DFT results

r²SCAN gives Mg5GaSn (space group P4/mmm) an average volume of magnesium atoms by Bader partitioning of 8.7 Å3, an average volume of gallium atoms by Bader partitioning of 53.7 Å3 and an average volume of tin atoms by Bader partitioning of 56.8 Å3.

r²SCAN+rVV10 predicts that Pt3Rb2Se6U (space group #69) has an average volume of rubidium atoms by Bader partitioning of 27.8 Å3, an average volume of platinum atoms by Bader partitioning of 23.0 Å3, an average volume of uranium atoms by Bader partitioning of 19.6 Å3 and an average volume of selenium atoms by Bader partitioning of 30.3 Å3.

r²SCAN gives Na3Np2VSe6 (space group C2/m) an average volume of sodium atoms by Bader partitioning of 9.7 Å3, an average volume of neptunium atoms by Bader partitioning of 21.1 Å3, an average volume of vanadium atoms by Bader partitioning of 12.8 Å3 and an average volume of selenium atoms by Bader partitioning of 36.0 Å3.

r²SCAN+rVV10 predicts that Cs3NaSe6Th2 (space group #12) has an average volume of cesium atoms by Bader partitioning of 38.4 Å3, an average volume of sodium atoms by Bader partitioning of 10.4 Å3, an average volume of thorium atoms by Bader partitioning of 22.4 Å3 and an average volume of selenium atoms by Bader partitioning of 40.5 Å3.

r²SCAN gives Au3CuIn (space group #59) an average volume of copper atoms by Bader partitioning of 12.3 Å3, an average volume of gold atoms by Bader partitioning of 20.3 Å3 and an average volume of indium atoms by Bader partitioning of 18.7 Å3.

r²SCAN gives RaGaAlO4 (space group P321) an average volume of radium atoms by Bader partitioning of 29.3 Å3, an average volume of gallium atoms by Bader partitioning of 8.9 Å3, an average volume of aluminum atoms by Bader partitioning of 3.5 Å3 and an average volume of oxygen atoms by Bader partitioning of 17.2 Å3.

r²SCAN gives Mg23Th6 (space group #225) an average volume of thorium atoms by Bader partitioning of 39.0 Å3 and an average volume of magnesium atoms by Bader partitioning of 21.6 Å3.

r²SCAN gives CuEu2In4Rh (space group #38) an average volume of europium atoms by Bader partitioning of 20.9 Å3, an average volume of rhodium atoms by Bader partitioning of 23.4 Å3, an average volume of copper atoms by Bader partitioning of 18.7 Å3 and an average volume of indium atoms by Bader partitioning of 24.9 Å3.

r²SCAN+rVV10 predicts that Br3H4InN (space group #2) has an average volume of nitrogen atoms by Bader partitioning of 16.2 Å3, an average volume of hydrogen atoms by Bader partitioning of 3.2 Å3, an average volume of indium atoms by Bader partitioning of 23.6 Å3 and an average volume of bromine atoms by Bader partitioning of 38.5 Å3.

r²SCAN predicts that Au2Ge2Mg2Sr (space group #166) has an average volume of strontium atoms by Bader partitioning of 20.2 Å3, an average volume of magnesium atoms by Bader partitioning of 6.5 Å3, an average volume of gold atoms by Bader partitioning of 33.8 Å3 and an average volume of germanium atoms by Bader partitioning of 26.1 Å3.

r²SCAN predicts that PtSc2Zr (space group #63) has an average volume of scandium atoms by Bader partitioning of 13.2 Å3, an average volume of zirconium atoms by Bader partitioning of 26.9 Å3 and an average volume of platinum atoms by Bader partitioning of 32.7 Å3.

r²SCAN gives Sr5GaGe2 (space group I4/mcm) an average volume of strontium atoms by Bader partitioning of 24.7 Å3, an average volume of gallium atoms by Bader partitioning of 65.0 Å3 and an average volume of germanium atoms by Bader partitioning of 42.0 Å3.

r²SCAN gives Ag3Sn2Sr2 (space group #12) an average volume of strontium atoms by Bader partitioning of 20.6 Å3, an average volume of silver atoms by Bader partitioning of 25.4 Å3 and an average volume of tin atoms by Bader partitioning of 33.2 Å3.

r²SCAN+rVV10 predicts that GeRbTe3 (space group #2) has an average volume of rubidium atoms by Bader partitioning of 30.1 Å3, an average volume of germanium atoms by Bader partitioning of 19.7 Å3 and an average volume of tellurium atoms by Bader partitioning of 45.1 Å3.

r²SCAN predicts that O13Te2W2Y2 (space group #2) has an average volume of yttrium atoms by Bader partitioning of 12.3 Å3, an average volume of tungsten atoms by Bader partitioning of 9.2 Å3, an average volume of tellurium atoms by Bader partitioning of 16.9 Å3 and an average volume of oxygen atoms by Bader partitioning of 13.4 Å3.

r²SCAN gives CaLaRuY2 (space group #123) an average volume of calcium atoms by Bader partitioning of 22.7 Å3, an average volume of lanthanum atoms by Bader partitioning of 33.1 Å3, an average volume of yttrium atoms by Bader partitioning of 33.5 Å3 and an average volume of ruthenium atoms by Bader partitioning of 45.2 Å3.

r²SCAN+rVV10 predicts that Br5ClK2Tc (space group #107) has an average volume of potassium atoms by Bader partitioning of 22.6 Å3, an average volume of technetium atoms by Bader partitioning of 13.4 Å3, an average volume of bromine atoms by Bader partitioning of 35.1 Å3 and an average volume of chlorine atoms by Bader partitioning of 31.2 Å3.

r²SCAN predicts that gamma-uranyl oxide (space group #141) has an average volume of uranium atoms by Bader partitioning of 14.8 Å3 and an average volume of oxygen atoms by Bader partitioning of 15.1 Å3.

r²SCAN predicts that Al4Ba3Cu4 (space group #217) has an average volume of barium atoms by Bader partitioning of 28.0 Å3, an average volume of copper atoms by Bader partitioning of 27.1 Å3 and an average volume of aluminum atoms by Bader partitioning of 16.3 Å3.

r²SCAN predicts that CuPd7Pt4 (space group #164) has an average volume of palladium atoms by Bader partitioning of 14.5 Å3, an average volume of platinum atoms by Bader partitioning of 16.0 Å3 and an average volume of copper atoms by Bader partitioning of 11.6 Å3.

r²SCAN+rVV10 gives DySbSc (space group #129) an average volume of dysprosium atoms by Bader partitioning of 21.5 Å3, an average volume of scandium atoms by Bader partitioning of 15.4 Å3 and an average volume of antimony atoms by Bader partitioning of 38.8 Å3.

r²SCAN+rVV10 gives FrIn3I8 (space group P-3m1) an average volume of francium atoms by Bader partitioning of 49.1 Å3, an average volume of indium atoms by Bader partitioning of 24.9 Å3 and an average volume of iodine atoms by Bader partitioning of 56.9 Å3.

r²SCAN predicts that NbPTi (space group #62) has an average volume of titanium atoms by Bader partitioning of 11.1 Å3, an average volume of niobium atoms by Bader partitioning of 15.9 Å3 and an average volume of phosphorus atoms by Bader partitioning of 19.4 Å3.

r²SCAN+rVV10 predicts that KLaS4Si (space group #11) has an average volume of potassium atoms by Bader partitioning of 21.4 Å3, an average volume of lanthanum atoms by Bader partitioning of 20.9 Å3, an average volume of silicon atoms by Bader partitioning of 5.4 Å3 and an average volume of sulfur atoms by Bader partitioning of 32.3 Å3.

r²SCAN predicts that NiSi3Y2 (space group #69) has an average volume of yttrium atoms by Bader partitioning of 15.3 Å3, an average volume of nickel atoms by Bader partitioning of 18.0 Å3 and an average volume of silicon atoms by Bader partitioning of 20.7 Å3.

r²SCAN+rVV10 gives La4GaTeSe2 (space group P2/m) an average volume of lanthanum atoms by Bader partitioning of 24.4 Å3, an average volume of gallium atoms by Bader partitioning of 36.9 Å3, an average volume of tellurium atoms by Bader partitioning of 40.5 Å3 and an average volume of selenium atoms by Bader partitioning of 34.1 Å3.

r²SCAN predicts that Hf2Ir5Pt (space group #55) has an average volume of hafnium atoms by Bader partitioning of 10.9 Å3, an average volume of iridium atoms by Bader partitioning of 16.9 Å3 and an average volume of platinum atoms by Bader partitioning of 17.2 Å3.

r²SCAN+rVV10 predicts that Rb2Te3V (space group #2) has an average volume of rubidium atoms by Bader partitioning of 30.4 Å3, an average volume of vanadium atoms by Bader partitioning of 13.3 Å3 and an average volume of tellurium atoms by Bader partitioning of 54.7 Å3.

r²SCAN+rVV10 predicts that B2Rb2S5 (space group #62) has an average volume of rubidium atoms by Bader partitioning of 28.7 Å3, an average volume of boron atoms by Bader partitioning of 4.7 Å3 and an average volume of sulfur atoms by Bader partitioning of 34.6 Å3.

r²SCAN predicts that Ru3YZr2 (space group #123) has an average volume of yttrium atoms by Bader partitioning of 14.2 Å3, an average volume of zirconium atoms by Bader partitioning of 13.1 Å3 and an average volume of ruthenium atoms by Bader partitioning of 22.7 Å3.

r²SCAN predicts that Al2Au2Nd (space group #129) has an average volume of neodymium atoms by Bader partitioning of 20.5 Å3, an average volume of gold atoms by Bader partitioning of 31.5 Å3 and an average volume of aluminum atoms by Bader partitioning of 8.7 Å3.

r²SCAN predicts that CsZn2AsH2 (space group Cmcm) has an average volume of cesium atoms by Bader partitioning of 41.8 Å3, an average volume of zinc atoms by Bader partitioning of 14.7 Å3, an average volume of arsenic atoms by Bader partitioning of 38.6 Å3 and an average volume of hydrogen atoms by Bader partitioning of 12.4 Å3.